Computed values

Q: What does r2SCAN give for monoclinic Mg$_{2}$IrGe$_{2}$ in C2/m, #12?
A: The density of states at the Fermi level is 0.28 per eV per atom.

Task: estimate the r2SCAN result for orthorhombic CaRhPd in Imma, #74.
Answer: average Bader volume per Ca atom 13.1 Å3, average Bader volume per Rh atom 20.9 Å3 and average Bader volume per Pd atom 20.4 Å3

Task: estimate the r2SCAN result for LaCo4Sn12 in Im-3.
Answer: magnetic moment 0.0 μ_B/atom

Task: estimate the r2SCAN result for orthorhombic ordered Mg$_{2.5}$Zn$_{0.5}$Au in Pbam, #55.
Answer: ρ × λ (worst axis) 13.8 ×10⁻¹⁶ Ω m²

Task: estimate the r2SCAN+rVV10 result for monoclinic Cs$_{6}$TeI$_{2}$Br$_{2}$ in C2/m, #12.
Answer: closest Cs–Br contact distance 3.58 Å, closest Cs–Te contact distance 3.62 Å and closest Cs–I contact distance 3.85 Å

Task: estimate the r2SCAN result for ZnTi(SO4)3 in R3c.
Answer: number of 3d electrons per zinc atom in filled states 10, occupied Zn 3d band centre relative to the VBM -3.46 eV, number of 3d electrons per titanium atom in filled states 2.0, occupied Ti 3d band centre relative to the VBM -4.23 eV, number of 3p electrons per sulfur atom in filled states 1.2 and occupied S 3p band centre relative to the VBM -6.28 eV

Q: What does r2SCAN give for monoclinic Mg$_{2}$MnNbN$_{4}$ in P2/m, #10?
A: The J$_{s}$ is 0.53 T and the spin polarization at E$_{F}$ is 34 %.

Q: What does HSE06 give for CuScOS in R-3m?
A: The calculated direct gap E$_{g}$^dir is 2.66 eV and the bandgap calculated with spin–orbit coupling (SOC) is 2.30 eV.